fluorine substituting for oxygen in amorphous indium gallium oxide with In:Ga = 1:1, at an O site originally bonded to Ga at 1.98 Å, Ga at 2.04 Å, In at 2.16 Å, In at 2.54 Å
functional: HSE06 (relaxed in HSE06)
remark: a learned potential made the glass; not checked against measurements; one site in one model
reaction energy of filling the O vacancy (negative if favourable) (from ½F2, charge 0 when empty and +1 when filled, Fermi level at the conduction band minimum): -4.80 eV
reaction energy of filling the O vacancy (negative if favourable) (from ½F2, charge +2 when empty and +1 when filled, Fermi level at the conduction band minimum): -5.10 eV

SiClI3 adsorption on Si-terminated MnP-type RhSi(011), axes ordered b < a < c
functional: rev-vdW-DF2
remark: this method missed its lab check; some starts fell apart, so it may be short-lived
adsorption energy (negative if bound): -0.95 eV
formation energy (against HCl(g), SiH4(g), HI(g) and H2(g)): -3.71 eV

gas-phase dissociative electron attachment e⁻ + ScMe2(OH) → ScMe2⁻ + OH
functional: ωB97M-V//ωB97X-D3(BJ)
remark: not checked against measurements
thermochemical threshold energy at 0 K: 4.79 eV

the gas-phase dissociation SnMe2Et → SnMe2 + C2H5
functional: PBE0-D3(BJ)//ωB97X-D3(BJ)
remark: not checked against measurements
bond dissociation energy at 0 K: 1.48 eV

Au (Fm-3m), Cr on Au's site at the intrinsic stacking fault on (111)
functional: r²SCAN
remark: not checked against measurements
segregation energy (on the site nearest the fault plane, negative if bound): 0.038 eV
segregation energy (on the lowest site near the fault, negative if bound): 0.002 eV

amorphous SiO2 with 4.1 OH per 100 Å² of surface, reaction [C2H3O2]* + Mo(cht)(CO)3 → [C2H3O2]Mo(cht)(CO)2* + CO (Mo(cht)(CO)3 = tricarbonyl(cycloheptatriene)molybdenum) at a full inhibitor layer of acetic acid (bound by AcOH + OH* → C2H3O2* + H2O; 3.4 per nm²), 1.45 nm² cell, gas at 10 Pa
functional: transition-state theory on r²SCAN+rVV10
remark: not checked against measurements; an unconfirmed saddle; one patch of a glass that a learned potential made; the slab has a lower form; with estimated vibrations
log10 of the net rate per site in s⁻¹, ignoring competing reactions (150 °C): -11.1
log10 of the net rate per site in s⁻¹, ignoring competing reactions (250 °C): -9.2
log10 of the net rate per site in s⁻¹, ignoring competing reactions (350 °C): -7.8

gas-phase dissociative electron attachment e⁻ + SiMe2(OSiMe3) → SiMe2⁻ + OSiMe3
functional: PBE0-D3(BJ)//ωB97X-D3(BJ)
remark: not checked against measurements
thermochemical threshold energy at 0 K: 4.03 eV

subsurface H interstitial in NiAl(110) (Al/Ni termination), 1.4 H atoms/nm², most stable site 2.15 to 4.3 Å deep
functional: rev-vdW-DF2
height of H above the clean surface's top atoms: -3.15 Å
distance from H to the nearest Ni: 1.58 Å
Bader charge of H: -0.59 e

MoSi2 (I4/mmm), free-standing 0.59 nm thick (101) film, 6 atomic layers, both faces Si-terminated and cut 0.99 Å above the next Mo layer, with 7.4 O atoms/nm² adsorbed in an ordered layer on the top face
functional: r²SCAN
remark: not checked against measurements
adsorption energy per O atom (against ½ O2, negative if bound, without zero-point energy): -3.26 eV

MoP (molybdenum phosphide) (P-6m2), freestanding 3.02-nm-thick (0001)-oriented thin film, 19 atomic layers, both faces P-terminated, 300 K, current along [11-20]
functional: PBEsol on rescaled r²SCAN geometries
remark: not checked against measurements
ballistic conductance per width: 22.0 G₀/nm
ballistic conductance per cross-sectional area: 0.568 ×10¹⁵ S/m²
ratio to the bulk's ballistic conductance per area: 0.905
ratio to the bulk's conductivity (at the same constant relaxation time): 0.679

In2O3 in the amorphous state, O atom (bonded to 4 In at 2.10 to 2.29 Å), defect-free, quenched sample 1
functional: r²SCAN with semicore states
remark: such values missed their lab check; a learned potential made the glass
quadrupole coupling C_Q of ¹⁷O: 2.73 MHz

aqueous cleavage of the Si-N bond of Si(OH)2-NH in the ring Si(OH)2NH(SiH2NH)2 (a cluster model of silicon nitride) by water, 3 further explicit waters, in pure water, direct path with no adduct
functional: ωB97M-V/SMD//B3LYP-D4
remark: this method missed its lab check; ωB97M-V's Si-N barriers are far below those from measured etch rates
Gibbs energy barrier at 25 °C (largest rise from the reactants or any minimum reached first): 93.6 kJ/mol
log10 of the Eyring rate per bond in s⁻¹ (25 °C, in pure water): -3.6